First-principles data

RPBE run on PdAg2S in Cmcm (remark: on (110)) finished: C_dl (RPBE) = 11.3 μF/cm², E_pzc from RPBE = -0.60 V